Crystal  Space group  Theory  Remark  E_form [eV per atom]
InGa2P3  Cm  rSCAN  doubtful: it includes the strain energy of another functional's geometry  -0.45